[r²SCAN] Ca1 Pd4 Sr1 (F-43m): CIELAB lightness = 81, CIELAB red-green coordinate a* = -1, b* value = 12, chroma C* = 12
[r²SCAN] AgSeF6 (P312): ε2^inter(3 eV) = 0.00, ε2^inter(5 eV) = 1.2
[r²SCAN+U] Sr2FeGeO6 (Fm-3m): avg. Bader charge (Sr) = 1.63 e, avg. Bader charge (Fe) = 1.98 e, avg. Bader charge (Ge) = 2.52 e, avg. Bader charge (O) = -1.29 e
[r²SCAN] Ge1 Ir2 Y6 (Immm): avg. Bader charge (Y) = 1.23 e, avg. Bader charge (Ir) = -2.58 e, avg. Bader charge (Ge) = -2.22 e
[r²SCAN] Hf1 Mg6 O8 (Fm-3m): hydrostatic pressure coefficient of the energy gap = 61.9 meV/GPa, computed bandgap volume deformation potential αV = -8.54 eV, computed volume deformation potential of the minimum direct band gap = -8.58 eV, K = 138 GPa
[r²SCAN] La2 Pd4 Sb3 Sc1 (P-4m2): reflectance at a wavelength of 450 nm = 46 %, reflectance at a wavelength of 550 nm = 43 %, reflectance at a wavelength of 633 nm = 47 %, reflectance at a wavelength of 650 nm = 47 %
[r²SCAN+U shifted to the HSE06 gap] Cl1 Co1 O3 Sr2 (P21/m): energy at which direct absorption first reaches 1 per micrometre = 2.92 eV, computed energy difference ΔE (absorption onset minus band gap) = 0.04 eV, energy at which direct absorption first reaches 10 per micrometre = 2.98 eV, linear absorption coefficient (direct transitions, 589 nm) = 0.00 per μm, ideal solar cell efficiency for a 0.5 μm thick absorber with direct absorption only = 5.5 %
[r²SCAN] Ca2 Ir1 Na2 O6 (C2/m): cohesive energy including spin-orbit coupling = 4.69 eV per atom